HSE06 gives the F–Mo complex (F_i–Mo_In) in bixbyite In2O3 (Ia-3) (charge 0, spin 1, on the In site with 6 O at a mean 2.19 Å, about C1 symmetry, nucleus: In with 6 O at 2.13 to 2.23 Å, 3.4 Å from the atom with the most spin) a quadrupole coupling eQVzz/h of ¹¹⁵In of 115 MHz, a field-gradient asymmetry η of 0.87, a net spin on the atom (in its Voronoi cell) of 0.007 electrons, a net s spin on the atom (in its PAW sphere) of 0.007 electrons and a net p spin on the atom (in its PAW sphere) of 0.003 electrons.